| Compound | Theory | Remark | Inverse interface capacitance with frozen ions [m²/F] | Added equivalent oxide thickness with frozen ions [Å] |
|---|---|---|---|---|
| Fd-3m C(100) on P42/mnm MoO2(001) | r²SCAN+rVV10 | an idealized interface; this method failed its lab check | -0.4 | -0.1 |
| AlGaN2(010) (Pmc21)/WSi2(001) (I4/mmm) | r²SCAN+rVV10 | an idealized interface; this method failed its lab check | 0.7 | 0.2 |
| Fm-3m BaF2(111) on Im-3m W(111) | r²SCAN+rVV10 | an idealized interface; this method failed its lab check | -1.8 | -0.6 |
| LaScO3(100) (Pnma)/monolayer WSe2 | r²SCAN+rVV10 | an idealized interface; this method failed its lab check | 6.4 | 2.2 |
| La2SiO5(010) (P21/c)/Pd(111) (Fm-3m) | r²SCAN+rVV10 | an idealized interface; this method failed its lab check | 0.9 | 0.3 |
| ZrO2(100) (Pca21)/Ni(100) (Fm-3m) | r²SCAN+rVV10 | an idealized interface; this method failed its lab check | -0.3 | -0.1 |
| La2Si2O7(001) (P21/c)/RuO2(101) (P42/mnm) | r²SCAN+rVV10 | an idealized interface; this method failed its lab check | 6.3 | 2.2 |
| MgF2(110) (P42/mnm)/Al(100) (Fm-3m) | r²SCAN+rVV10 | an idealized interface; this method failed its lab check | 0.7 | 0.3 |
| AlGaN2(010) (Pmc21)/TaN(100) (Fm-3m) | r²SCAN+rVV10 | an idealized interface; this method failed its lab check | -0.3 | -0.1 |
| SiO2/3C-SiC(100), slab 1 of 3 | r²SCAN+rVV10 | an idealized interface; not checked against measurements | 8.3 | 2.8 |
| CaZrO3(010) (Pnma)/MoN(10-10) (P63mc) | r²SCAN+rVV10 | an idealized interface; this method failed its lab check | -0.4 | -0.1 |
| La2Zr2O7(110) (Fd-3m)/Pt(110) (Fm-3m) | r²SCAN+rVV10 | an idealized interface; this method failed its lab check | 3.5 | 1.2 |